Calculated properties

argentic fluoride (AgF2) [P42/mnm, #136]
functional: r2SCAN+D4
remark: doubtful: it includes the strain energy of another functional's geometry
enthalpy of formation: -1.30 eV/atom
lab value: AgF2 (Pbca): formation enthalpy = -370 kJ/mol, or -1.28 eV/atom (298 K)